Calculated properties

(ZrO2)0.57(BaO)0.33(TiO2)0.1 glass
functional: r²SCAN+rVV10
remark: a learned potential made the glass; this method failed its lab check; its conductivities tend to be low
Allen-Feldman thermal conductivity at 300 K: 0.670 W/(m·K)
α(300 K): 0.320 mm²/s